At the PW91 level, a monoclinic In2GaAlSb4(010) slab (Cm, no. 8) (thickness t = 9.1 Å) (remark: doubtful: it includes the strain energy of another functional's geometry) shows a surface energy γ of 0.4 J/m2.

According to DFT-PBE, the (110) surface of TaNb3 (Fm-3m) (6.9 Å film) (remark: doubtful: it includes the strain energy of another functional's geometry) has a surface energy γ of 2.1 J/m2.

According to DFT-PBEsol, a rhombohedral LaYSb2(11-20) slab (R-3m, no. 166) (thickness t = 6.8 Å) (remark: doubtful: it includes the strain energy of another functional's geometry) has a surface energy γ of 1.2 J/m2.

At the MS2 level, the (110) surface of tetragonal SiS2 (I-42d) (7.6 Å film) (remark: doubtful: it includes the strain energy of another functional's geometry) shows a surface energy γ of 0.7 J/m2.

According to CHGNet 0.3.0 (machine-learned potential), the (110) surface of monoclinic CaV2O6 (calcium metavanadate) (C2/m, no. 12) (thickness t = 3.4 Å) has a surface energy γ of 0.3 J/m2.

According to PET-OMAD-S (machine-learned potential), a rhombohedral Si2CGe(11-20) slab (R3m, no. 160) (thickness t = 3.5 Å) has a surface energy γ of 0.7 J/m2.

According to WC, the (001) surface of ZnSiO3 (C2/m) (22.1 Å film) (remark: doubtful: it includes the strain energy of another functional's geometry) has a surface energy γ of 0.9 J/m2.

At the DFT-PBE level, a monoclinic OsSbSe(001) slab (P2_1/c, no. 14) (thickness t = 5.9 Å) (remark: doubtful: it includes the strain energy of another functional's geometry) shows a surface energy γ of 1.1 J/m2.

According to DFT-PBEsol, a monoclinic FeMoSi2(001) slab (P2_1, no. 4) (thickness t = 14.0 Å) has a surface energy γ of 2.7 J/m2.

At the DFT-PBEsol level, a hcp strontium(10-10) slab (P6_3/mmc, no. 194) (thickness t = 14.5 Å) shows a surface energy γ of 0.4 J/m2.

At the DFT-r2SCAN level, a tetragonal LaNiBN(001) slab (P4/nmm, no. 129) (thickness t = 7.5 Å) (remark: doubtful: it includes the strain energy of another functional's geometry) shows a surface energy γ of 1.0 J/m2.

According to DFT (LDA), a monoclinic Bi3SbS2Te4(010) slab (Cm, no. 8) (thickness t = 6.3 Å) has a surface energy γ of 0.5 J/m2.